Calculated properties

compound, case, functional, remark, migration barrier [eV]
C54 TiSi2, "O_i diffusion, path: the lowest for long-range travel along one line", DFT-PBEsol, not checked against measurements, 0.41